With r²SCAN+U, we obtain for RbCoTeO₆ (#149) an in-plane (ab) electron effective mass of 6.2 m0 and an electron effective mass me* along the c direction of 14 m0. Calculations on intermetallic FePt₅Ga₂ (#65) with r2SCAN yield a Drude plasma frequency of 2.48 eV, a root-mean-square Fermi velocity of 3.65 ×10⁵ m/s, a resistivity–mean free path product (ρλ) of 31.4 ×10⁻¹⁶ Ω m², a min. plasma freq. of 2.20 eV, a largest intraband plasma frequency of 2.68 eV and a ρ × λ (best axis) of 29.1 ×10⁻¹⁶ Ω m².